Computed values

Calculations on InGaV2O8 (C2/m) with hybrid DFT (HSE06) (remark: doubtful: it includes the strain energy of another functional's geometry) yield a formation energy referenced to the Cmcm phases of InVO4 and GaVO4 of -0.387 meV per atom.